WC predicts that MgZrIrAl [#216] has a bulk modulus of 149 GPa.
SevenNet-0 (machine-learned potential) predicts that La2ZnSi [#123] has a lowest optical phonon at the zone centre (negative if imaginary) of 21.74 cm⁻¹.
GGA-PBEsol gives Pt2Co3Rh [#25] a largest spin moment on one atom of 1.800 μB.
PBEsol+DMFT gives C11b Cr2Al (at 6 GPa) a computed band gap of 0.00 eV.
GGA-PBEsol gives HfMnGaC [#187] (spins ferromagnetic) a magnetic moment of 0.31 μB per atom.
rMS-RPBEl gives CaAgTeCl [#166] a computed smallest direct gap of 2.081 eV.
r²SCAN gives Bi2TeO6 [#64] a volume of 13.4 Å³ per atom.
PET-OMat-S (machine-learned potential) gives Pd3Ni3Ge2Si2 [#8] a volume of 14.4 Å³ per atom.
HSE predicts that Pt5Al [#123] has a computed band gap of 0.00 eV.
optPBE-vdW gives Zr4Ir2Co [#166] (at 4 GPa) a magnetic moment of 0.14 μB per atom.
r²SCAN predicts that RuNiSi [#129] (on the lattice of PtNiSi) has a bulk modulus of 199 GPa.
r²SCAN gives Hf6Bi2P [#189] a density of 13.23 g/cm³, a mean distance to the nearest neighbour of 2.765 Å, a lattice constant a of 7.624 Å, a lattice constant c of 3.789 Å and a mean distance from the Hf site to its first shell of neighbours of 2.981 Å.